Simulation summary

Li2B2ZrO6 (space group R-3m) was studied in HSE06, where its calculated band gap equals 4.79 eV.
rhombohedral NaLi2As (space group R3m) was studied in PBEsol (remark: doubtful; without LO-TO splitting), where its top zone-centre optical mode equals 443 cm⁻¹.